We ran r2SCAN+rVV10 on a 6-layer stack of H-MoTe2 in AbA BcB AbA BcB AbA BcB stacking (sites labeled bottom to top, uppercase for anions and lowercase for cations) (remark: not checked against measurements) and found that its difference in mean electrostatic potential at the atomic sites (layer 2 minus layer 1, counted from the bottom) is -41.8 mV, its interlayer electron transfer from layer 1 up to layer 2 is 1.44 ×10¹² cm⁻², its difference in mean electrostatic potential at the atomic sites (layer 3 minus layer 2, counted from the bottom) is 48.3 mV, its interlayer electron transfer from layer 2 up to layer 3 is -1.59 ×10¹² cm⁻², its difference in mean electrostatic potential at the atomic sites (layer 4 minus layer 3, counted from the bottom) is -48.3 mV and its interlayer electron transfer from layer 3 up to layer 4 is 1.60 ×10¹² cm⁻². When a 5-layer stack of BN in Ab Bc Ab Bc Ab stacking (sites labeled bottom to top, uppercase for anions and lowercase for cations) is calculated with LDA (remark: not checked against measurements), the difference in mean electrostatic potential at the atomic sites (layer 2 minus layer 1, counted from the bottom) is 157.6 mV, the difference in mean electrostatic potential at the atomic sites (layer 3 minus layer 2, counted from the bottom) is -136.5 mV, the difference in mean electrostatic potential at the atomic sites (layer 4 minus layer 3, counted from the bottom) is 136.5 mV and the difference in mean electrostatic potential at the atomic sites (layer 5 minus layer 4, counted from the bottom) is -157.6 mV. We ran HSE06 on r2SCAN+rVV10 geometries on a 3-layer stack of InSe in AbbA CaaC AbbA stacking (sites labeled bottom to top, uppercase for anions and lowercase for cations) (remark: not checked against measurements) and found that its difference in mean electrostatic potential at the atomic sites (layer 2 minus layer 1, counted from the bottom) is 12.6 mV and its difference in mean electrostatic potential at the atomic sites (layer 3 minus layer 2, counted from the bottom) is -12.6 mV. We ran HSE06 on r2SCAN+rVV10 geometries on a 5-layer stack of MoS2 in AbA BcB AbA BaB CbC stacking (sites labeled bottom to top, uppercase for anions and lowercase for cations) (remark: not checked against measurements) and found that its difference in mean electrostatic potential at the atomic sites (layer 2 minus layer 1, counted from the bottom) is -42.4 mV, its difference in mean electrostatic potential at the atomic sites (layer 3 minus layer 2, counted from the bottom) is 49.9 mV, its difference in mean electrostatic potential at the atomic sites (layer 4 minus layer 3, counted from the bottom) is 0.6 mV and its difference in mean electrostatic potential at the atomic sites (layer 5 minus layer 4, counted from the bottom) is 43.7 mV. When a 4-layer stack of MoSe2 in AbA BaB AbA BaB stacking (sites lettered from the bottom, anions in capitals) is calculated with rev-vdW-DF2 (remark: not checked against measurements), the difference in mean electrostatic potential at the atomic sites (layer 2 minus layer 1, counted from the bottom) is 9.7 mV, the difference in mean electrostatic potential at the atomic sites (layer 3 minus layer 2, counted from the bottom) is 0.0 mV and the difference in mean electrostatic potential at the atomic sites (layer 4 minus layer 3, counted from the bottom) is -9.7 mV. When 8-layer WSe₂ with AbA BcB CaC AbA BcB CaC AbA BcB stacking (sites labeled bottom to top, uppercase for anions and lowercase for cations) is calculated with r2SCAN+rVV10 (remark: not checked against measurements), the difference in mean electrostatic potential at the atomic sites (layer 2 minus layer 1, counted from the bottom) is -40.0 mV, the interlayer electron transfer from layer 1 up to layer 2 is 1.33 ×10¹² cm⁻², the difference in mean electrostatic potential at the atomic sites (layer 3 minus layer 2, counted from the bottom) is -48.4 mV, the interlayer electron transfer from layer 2 up to layer 3 is 1.44 ×10¹² cm⁻², the difference in mean electrostatic potential at the atomic sites (layer 4 minus layer 3, counted from the bottom) is -49.0 mV and the interlayer electron transfer from layer 3 up to layer 4 is 1.45 ×10¹² cm⁻². We ran optB86b-vdW on a 4-monolayer-thick WS₂ film with AbA BcB CaC BcB stacking order (sites labeled bottom to top, uppercase for anions and lowercase for cations) (remark: not checked against measurements) and found that its difference in mean electrostatic potential at the atomic sites (layer 2 minus layer 1, counted from the bottom) is -49.7 mV, its difference in mean electrostatic potential at the atomic sites (layer 3 minus layer 2, counted from the bottom) is -57.0 mV and its difference in mean electrostatic potential at the atomic sites (layer 4 minus layer 3, counted from the bottom) is 48.8 mV. When a 3-layer stack of MoSi2N4 in AbBcBbA BcCaCcB CaAbAaC stacking (sites labeled bottom to top, uppercase for anions and lowercase for cations) is calculated with rev-vdW-DF2 with spin-orbit coupling (remark: not checked against measurements), the difference in mean electrostatic potential at the atomic sites (layer 2 minus layer 1, counted from the bottom) is 136.8 mV and the difference in mean electrostatic potential at the atomic sites (layer 3 minus layer 2, counted from the bottom) is 131.7 mV.